First-principles data

With PET-OMat-S (machine-learned potential), we obtain for Co3Ni2 (P4/mmm, No. 123) (biaxial ε∥ = +2.25%, (110) plane) a volume of 11.0 Å³ per atom.
Calculations on Ba3CaAg4Se2Te2F4 (I4mm) (+1.6% biaxial strain in the (001) plane) with r2SCAN yield a volume of 23.0 Å³ per atom.